Computed values

* Si(111) with one H on each top Si atom, etch step (*Si)SiF3 + HF(g) + NH3(g) → *SiH + NH3(g) + SiF4(g) (HF breaking the last Si-Si back bond, with NH3 as the proton's relay; once the site has reacted with 2 HF), 1.15 nm² cell: RPBE//r2SCAN+rVV10 (remark: r2SCAN+rVV10 missed its lab check on barriers) activation barrier (from the adsorbed state) 0.78 eV, transition-state energy (relative to the separated reactants) 0.33 eV, reverse barrier (from the adsorbed products) 2.01 eV, overall barrier (largest rise from any state to a later one, desorption included) 0.78 eV
* (101) surface of α-cristobalite SiO2 with 4.9 fluorine atoms per square nanometer, etch step (*O)3SiF + FNO(g) → (*O)2SiF2 + *ONO (FNO breaking the Si-O back bond), 1.63 nm² cell: HSE06-D3(BJ)//r2SCAN+rVV10 with a CCSD(T) cluster correction (remark: r2SCAN+rVV10 missed its lab check on barriers; a lower path may exist) activation barrier (from the adsorbed state) 0.62 eV, transition-state energy (relative to the separated reactants) 0.42 eV, reverse barrier 0.07 eV, overall barrier (largest rise from any state to a later one) 0.74 eV
* YF3(010), ligand transfer F* + SiCl2(CH3)2 → Cl* + SiFCl(CH3)2, which hands Cl to a top Y atom (originally bonded to 8 F), 1.66 nm² cell: r2SCAN+rVV10 (remark: this method missed its lab check on barriers; a higher saddle may lie on the way; the saddle covers only a later part of the step) activation barrier (from the adsorbed state) 0.58 eV, transition-state energy (relative to the separated reactants) -0.02 eV, overall barrier (largest rise from any state to a later one, desorption included) 0.76 eV
* bare Cu(111) surface, reaction SiH2(NEt2)2 → C8H21N2Si* + H* (by C-H scission; SiH2(NEt2)2 = bis(diethylamino)silane), 1.48 nm² cell: rev-vdW-DF2//r2SCAN+rVV10 (remark: r2SCAN+rVV10 missed its lab check on barriers) activation barrier (from the adsorbed state) 0.98 eV, transition-state energy (relative to the separated reactants) -0.21 eV